indium antimonide, Fe interstitial defect (Fe_i) | r2SCAN+rVV10 | QTAIM charge of the Fe atom with the defect in the +2 charge state: 0.58 e | QTAIM charge of the Fe atom with the defect in the +1 charge state: 0.36 e